Within PBEsol, GeSc<sub>2</sub>SeTe<sub>2</sub>S (Imm2, orthorhombic) (remark: doubtful: the cell and its end members may not have kept one structure) is found to have a mixing enthalpy with respect to Imm2 GeSc<sub>2</sub>SeTe<sub>3</sub> and Imm2 GeSc<sub>2</sub>SeS<sub>3</sub> of 39.20 meV per atom.